Simulation summary

Compound  Symmetry  Case  Method  Remark  Zinc-67 nuclear quadrupole coupling constant (NQCC) [MHz]
HfO4Zr  Pc  zinc replacing hafnium (ZnHf), polar orthorhombic phase, Hf and Zr in alternate (001) planes, charge -1, spin 1/2, about C1 symmetry, nucleus: Zn with 6 O at 2.09 to 2.26 Å, part of the defect, 2.09 Å from the atom with the most spin  r²SCAN on HSE06 geometries  this charge is never the stable one; the sign means little, as η is near 1  -9.64